Computed values

When Ge replacing B (site 2 of 2) in NiB₄O₇ (Cmcm) (Ge doping level: 6.25%) is calculated with r2SCAN+rVV10, the computed maximum bandgap in the neighbourhood of the Fermi energy is 2.025 eV and the computed E_LUMO − E_HOMO is 0.000 eV.

We ran HSE06 on In substituting for Mg in MgAuF5 (P-1) (1 in 4) and found that its computed maximum bandgap in the neighbourhood of the Fermi energy is 2.268 eV, its computed E_LUMO − E_HOMO is 2.268 eV, its M_tot per cell is 1 μ_B and its highest spin moment of any atom is 0.620 μ_B.

We ran DD-r2SCANH on a neutral As antisite on the Ga site (site 3 of 4) in In₂Ga₄PAs₅ (P3m1) (36-atom supercell) (remark: doubtful) and found that its computed maximum bandgap in the neighbourhood of the Fermi energy is 0.458 eV.

We ran DD-r2SCANH on NaMoTl₂F₆ (Fm3̄m) and found that its computed maximum bandgap in the neighbourhood of the Fermi energy is 4.689 eV, its computed E_LUMO − E_HOMO is 4.689 eV and its highest spin moment of any atom is 2.020 μ_B.

When Al replacing Cd (site 2 of 2) in Cd₂Zn₃S₅ (Cm) (sublattice concentration 1/6) is calculated with PBEsol, the computed maximum bandgap in the neighbourhood of the Fermi energy is 1.571 eV and the computed E_LUMO − E_HOMO is 0.000 eV.

We ran PBEsol on Li₈PtO₆ (R3̄) and found that its computed maximum bandgap in the neighbourhood of the Fermi energy is 2.220 eV and its computed E_LUMO − E_HOMO is 2.220 eV.

When Ti substituting for Bi in LaBiAl2O6 (R3) (1 in 4) is calculated with r2SCAN+rVV10 (remark: doubtful: the run may have ended in a false, metastable or unconverged electronic or spin state), the computed maximum bandgap in the neighbourhood of the Fermi energy is 2.556 eV and the computed E_LUMO − E_HOMO is 0.000 eV.

We ran LDA on I replacing Te (site 3 of 3) in Sr₂GeTe₄ (Ama2) (sublattice concentration 1/16) and found that its computed maximum bandgap in the neighbourhood of the Fermi energy is 0.414 eV and its computed E_LUMO − E_HOMO is 0.000 eV.